DFT results

## Bi2Te3-type indium(III) telluride
optB88-vdW results
density of states within about 0.2 eV of the Fermi level: 0.304 states/eV per atom

## CoBaSi2(100) [Pmmn], 7.7 Å thin film
LDA results
density of states within about 0.2 eV of the Fermi level: 0.864 states/eV per atom

## GaRhSr(100) [P4/nmm], 8.7 Å thin film
GGA-PBEsol results
remark: doubtful
density of states within about 0.2 eV of the Fermi level: 0.593 states/eV per atom

## La2BiTe [I41/amd]
r²SCAN results
density of states within about 0.2 eV of the Fermi level: 0.495 states/eV per atom

## Al3Ag(101) [P4/nmm], 11.3 Å thin film
r²SCAN results
remark: doubtful
density of states within about 0.2 eV of the Fermi level: 0.355 states/eV per atom

## Cu2SiSe4(101) [I-42m], 18.9 Å thin film
vdW-DF3-opt1 results
density of states within about 0.2 eV of the Fermi level: 0.747 states/eV per atom

## Ir3Ru(10-10) [R-3m], 7.8 Å thin film
r²SCAN results
density of states within about 0.2 eV of the Fermi level: 1.188 states/eV per atom

## AuPtTi, slab cut parallel to the (001) plane, ≈8-Å-thick layer with the outermost Au substituted by Ag, indices in the ordered crystal's lattice basis
HSE results
density of states within about 0.2 eV of the Fermi level: 0.586 states/eV per atom

## 4Hb-tantalum disulfide [P63/mmc], two-dimensional structure, 1L
HISS+SOC results
density of states within about 0.2 eV of the Fermi level: 0.396 states/eV per atom

## V2La3N6(101) [I4/mmm], 7.6 Å thin film
r²SCAN results
density of states within about 0.2 eV of the Fermi level: 0.239 states/eV per atom

## TaHfSe [P4/nmm], two-dimensional structure, 2-layer slab
HSE06+D3(BJ) results
density of states within about 0.2 eV of the Fermi level: 0.462 states/eV per atom

## Fe2LaSi [R-3m]
PBEsol+SOC results
density of states within about 0.2 eV of the Fermi level: 0.731 states/eV per atom
largest spin moment on one atom: 1.541 μB
largest orbital moment on one atom, in size: 0.029 μB

## ScGeSe(100) [P4/nmm], 5.5 Å thin film
N12 results
remark: doubtful
density of states within about 0.2 eV of the Fermi level: 0.375 states/eV per atom

## PdAsS(001) [P213], 5.9 Å thin film
r²SCAN results
density of states within about 0.2 eV of the Fermi level: 0.419 states/eV per atom

## Ir3B2(010) [Fdd2], 9.0 Å thin film
LDA results
density of states within about 0.2 eV of the Fermi level: 0.672 states/eV per atom

## Y4ScAu5 [P4/mmm], (110) surface, 7.4 Å film
HSE results
density of states within about 0.2 eV of the Fermi level: 0.702 states/eV per atom

## SrYGa4 [I-4m2]
OFR2 results
density of states within about 0.2 eV of the Fermi level: 0.559 states/eV per atom

## TaNb2Mn3 [P4/mmm], (110) surface, 4.3 Å film
HSE results
density of states within about 0.2 eV of the Fermi level: 0.614 states/eV per atom
spin polarisation near the Fermi level: -37.27 %
largest spin moment on one atom: 3.664 μB

## RuTa5, slab cut parallel to the (010) plane, approx. thickness: 14 Å, orientation: {110} (parent cubic basis), substitution: Hf for outermost Ta
r²SCAN results
density of states within about 0.2 eV of the Fermi level: 1.211 states/eV per atom

## MgLaIr2Ge2 [P-3m1], (10-10) surface, 3.7 Å film
GGA-PBEsol results
density of states within about 0.2 eV of the Fermi level: 0.524 states/eV per atom

## NbTiSe [P4/nmm], two-dimensional structure, 2-layer slab
HSE12+SOC results
density of states within about 0.2 eV of the Fermi level: 0.391 states/eV per atom

## Ni3PdGeSi [P3m1]
HSE results
density of states within about 0.2 eV of the Fermi level: 0.362 states/eV per atom

## MoZrGe(100) [Pnma], 10.5 Å thin film
LDA results
density of states within about 0.2 eV of the Fermi level: 0.678 states/eV per atom

## L10 NiFe(110), 8.7 Å thin film
LDA results
density of states within about 0.2 eV of the Fermi level: 0.908 states/eV per atom
spin polarisation near the Fermi level: -53.82 %
largest spin moment on one atom: 2.905 μB

## BiCs2F6 [P-3m1]
GGA-PBEsol results
remark: doubtful: the average over energy may be far from the value at the Fermi level itself, and can even change the other way
density of states within about 0.2 eV of the Fermi level: 0.566 states/eV per atom

## ThBrCl [P21/m]
rev-vdW-DF2 results
remark: doubtful
density of states within about 0.2 eV of the Fermi level: 0.466 states/eV per atom

## Sr2CuO2ClI [I4mm], (100) surface, 4.0 Å film
HSE results
density of states within about 0.2 eV of the Fermi level: 0.117 states/eV per atom

## Ir2BaB2 [I4/mmm]
HSEsol results
density of states within about 0.2 eV of the Fermi level: 0.164 states/eV per atom

## Mo3N2 [R-3c], (10-11) surface, 4.2 Å film
GGA-PBEsol results
density of states within about 0.2 eV of the Fermi level: 0.653 states/eV per atom

## La4CaTe5(110) [I4/mmm], 12.7 Å thin film
LDA results
density of states within about 0.2 eV of the Fermi level: 0.554 states/eV per atom

## Mg3Pd2Ag3 [P-62m]
HSE results
density of states within about 0.2 eV of the Fermi level: 0.296 states/eV per atom

## AlPdZr2, slab cut parallel to the (110) plane, approximately 11 Å thick, with In on the outermost Al sites
TM results
density of states within about 0.2 eV of the Fermi level: 0.727 states/eV per atom